Simulation summary

Crystal & Case & Functional & Remark & Result \\
\hline
amorphous SiO2 with 4.1 OH per nm² & O atom (bonded to C and Ti, and to Si of the surface) of intact adsorbed Ti(OMe)4, coverage 0.69 per nm² & r2SCAN+rVV10 & one small patch, and a learned potential made the glass; the surface is metastable, as it has a lower form & O-C bond distance 1.44 Å; O-Ti bond distance 2.12 Å; length of the O-Si bond to the substrate 1.71 Å; perpendicular height above the outermost heavy atom of the adsorbate-free substrate 0.2 Å \\
non-crystalline Al$_{2}$O$_{3}$ carrying 7.2 OH per nm² of surface & O atom (in CO2; bonded to C, and to Al of the surface) of reacted CO2 (turned into CHO3 (with OH from the slab, on Al)), adsorbate coverage of 0.90 per nm² & r2SCAN+rVV10 & one small patch, and a learned potential made the glass; the surface is metastable, as it has a lower form; other products may be lower & O-C bond distance 1.28 Å; length of the O-Al bond to the substrate 1.89 Å; perpendicular height above the outermost heavy atom of the adsorbate-free substrate -0.5 Å \\
a-Si$_{3}$N$_{4}$ surface at coverages of 4.3 nm⁻² for NH$_{2}$ and 4.3 nm⁻² for NH & O atom (in C6O6W; bonded to C, and to Si of the surface) of reacted W(CO)6 (inserted into a surface Si-N bond), adsorbate coverage of 0.86 per nm² & r2SCAN+rVV10 & one small patch, and a learned potential made the glass; the surface is metastable, as it has a lower form; other products may be lower & O-C bond distance 1.32 Å; length of the O-Si bond to the substrate 1.69 Å; perpendicular height above the outermost heavy atom of the adsorbate-free substrate -0.7 Å \\
uncovered (0001) face of ruthenium & O atom (bonded to C, and to Ru of the surface; one of 3 alike) of intact adsorbed W(CO)6, adsorbate coverage of 0.99 per nm² & r2SCAN+rVV10 & at best metastable, as a reacted form is lower & O-C bond distance 1.24 Å; length of the O-Ru bond to the substrate 2.20 Å; perpendicular height above the outermost heavy atom of the adsorbate-free substrate 2.1 Å \\
uncovered (111) face of copper & O atom (in CO; bonded to C) of reacted Fe(CO)5 (split into C4FeO4 (on Cu) and CO (on Cu)), adsorbate coverage of 1.14 per nm² & r2SCAN+rVV10 & other products may be lower & O-C bond distance 1.16 Å; perpendicular height above the outermost heavy atom of the adsorbate-free substrate 2.6 Å \\
hydroxylated monoclinic HfO2(-111), with 2.3 terminal OH and 2.3 bridging OH per nm² & O atom (bonded to C and Si; accepting an H bond from O) of intact adsorbed (3-aminopropyl)triethoxysilane, coverage 0.76 per nm² & r2SCAN+rVV10 & partly dissociated, with a bond stretched by over 18%; a bond of the surface opens & O-C bond distance 1.42 Å; O-Si bond distance 1.70 Å; acceptor···H separation in the H bond accepted from O–H 1.87 Å; perpendicular height above the outermost heavy atom of the adsorbate-free substrate 2.1 Å \\
pristine surface of amorphous InGaZnO$_{4}$ & O atom (bonded to C, and to Zn of the surface) of intact adsorbed HCOOH, adsorbate coverage of 0.86 per nm² & r2SCAN+rVV10 & one small patch, and a learned potential made the glass; at best metastable, as a reacted form is lower & O-C bond distance 1.24 Å; length of the O-Zn bond to the substrate 2.01 Å; perpendicular height above the outermost heavy atom of the adsorbate-free substrate 0.2 Å \\
uncovered (110) face of molybdenum & O atom (in C5H13O2Si; bonded to C and Si) of reacted Si(nPr)(OMe)3 (split into C5H13O2Si (on Mo) and CH3O (on Mo)), adsorbate coverage of 0.65 per nm² & r2SCAN+rVV10 & other products may be lower & O-C bond distance 1.42 Å; O-Si bond distance 1.65 Å; perpendicular height above the outermost heavy atom of the adsorbate-free substrate 3.5 Å \\
Si(100)-(2×1) with one NH$_{2}$ and one H coadsorbed on each dimer in a non-alternating arrangement along the row & O atom (in C2H4O2; bonded to C, and to Si of the surface) of reacted acetic acid (inserted into a surface Si-Si bond), adsorbate coverage of 0.85 per nm² & r2SCAN+rVV10 & other products may be lower & O-C bond distance 1.42 Å; length of the O-Si bond to the substrate 1.66 Å; perpendicular height above the outermost heavy atom of the adsorbate-free substrate -0.6 Å \\
clean RuAl(110) surface & O atom (bonded to C, and to Al and Ru of the surface) of intact adsorbed EtCOOH, adsorbate coverage of 1.00 per nm² & r2SCAN+rVV10 & - & O-C bond distance 1.36 Å; length of the O-Al bond to the substrate 1.93 Å; length of the O-Ru bond to the substrate 2.22 Å; perpendicular height above the outermost heavy atom of the adsorbate-free substrate 1.6 Å \\
clean TiN(100) surface & O atom (bonded to C, and to Ti of the surface) of intact adsorbed benzaldehyde, adsorbate coverage of 0.86 per nm² & r2SCAN+rVV10 & - & O-C bond distance 1.34 Å; length of the O-Ti bond to the substrate 1.95 Å; perpendicular height above the outermost heavy atom of the adsorbate-free substrate 2.0 Å \\
bare CoSi$_{2}$(111) slab whose topmost trilayer is Si–Co–Si & O atom (bonded to C, and to Si of the surface) of intact adsorbed Mo(CO)6, adsorbate coverage of 0.91 per nm² & r2SCAN+rVV10 & at best metastable, as a reacted form is lower & O-C bond distance 1.28 Å; length of the O-Si bond to the substrate 1.80 Å; perpendicular height above the outermost heavy atom of the adsorbate-free substrate 1.7 Å \\
0.25 ML O(fcc)/Ir(111)-(2×2) & O atom (bonded to C, and to Ir of the surface) of intact adsorbed acetic acid, adsorbate coverage of 0.98 per nm² & r2SCAN+rVV10 & at best metastable, as a reacted form is lower & O-C bond distance 1.24 Å; length of the O-Ir bond to the substrate 2.12 Å; perpendicular height above the outermost heavy atom of the adsorbate-free substrate 0.9 Å \\
bare monoclinic ZrO2(-111) & O atom (bonded to C, and to Zr of the surface) of intact adsorbed acetic acid, coverage 0.75 per nm² & r2SCAN+rVV10 & at best metastable, as a reacted form is lower & O-C bond distance 1.34 Å; length of the O-Zr bond to the substrate 2.09 Å; perpendicular height above the outermost heavy atom of the adsorbate-free substrate 0.8 Å \\
bare W(110) & O atom (in C5O5W; bonded to C, and to W of the surface) of reacted W(CO)6 (split into C5O5W (on W) and CO (on W)), coverage 0.88 per nm² & r2SCAN+rVV10 & other products may be lower & O-C bond distance 1.29 Å; length of the O-W bond to the substrate 2.08 Å; perpendicular height above the outermost heavy atom of the adsorbate-free substrate 2.1 Å \\